DFT results

- CuBr2·4H2O (P2_1/c, #14): r2SCAN+U+rVV10 site-averaged Cu spin moment (incl. induced contributions) 1 μB
- Mg2In3CrS8 (R-3m, #166): r2SCAN site-averaged Cr spin moment (incl. induced contributions) 3 μB
- SrGe2VO7 (C2, #5): r2SCAN+U site-averaged V spin moment (incl. induced contributions) 1 μB
- CaRh3O4 (Pm-3n): r2SCAN site-averaged Rh spin moment (incl. induced contributions) 0.36 μB